Simulation summary

AuKRbI [R3m]
functional: r2SCAN+rVV10
electron effective mass in the ab plane: 0.45 m_0
m_e* along c: 1.2 m_0

C6H12Br2N4NiO2 [P2_1/c]
functional: r2SCAN+rVV10
effective electron mass in the b direction: 6.0 m_0

C2H5Cd2N5O8S2 [P-1]
functional: r2SCAN+rVV10
effective mass of conduction electrons along a direction inclined 27° to the reciprocal lattice vector a*: 0.60 m_0
effective mass of electrons at an angle of 13° to [11−1]: 0.64 m_0
effective mass m_n* for electrons 12° away from the c axis: 0.80 m_0

CrAcPoO6 [P-31c]
functional: DFT (r2SCAN)
electron effective mass in the ab plane: 2.2 m_0
m_e* along c: 2.4 m_0

GaRb3O3 [C2/m]
functional: DFT (r2SCAN)
effective mass of electrons at an angle of 10° to [101]: 0.37 m_0
effective electron mass in the b direction: 0.38 m_0
effective mass of electrons at an angle of 5° to [10−1]: 0.45 m_0

Ga3Cu3Te4Se2 [Cc]
functional: r2SCAN+rVV10
effective mass m_n* for electrons 5° away from the c axis: 0.095 m_0
effective electron mass in the b direction: 0.097 m_0
effective mass of conduction electrons along a direction inclined 5° to the reciprocal lattice vector a*: 0.098 m_0

LiMn2(PO4)2 [P21]
functional: r2SCAN+U
m_e* along c: 1.2 m_0
effective electron mass in the b direction: 27 m_0

Ca2ThNpAs4 [P2/m]
functional: r2SCAN+rVV10
effective mass m_n* for electrons 3° away from the c axis: 2.2 m_0
effective electron mass in the b direction: 2.5 m_0
effective mass of conduction electrons along a direction inclined 3° to the reciprocal lattice vector a*: 4.4 m_0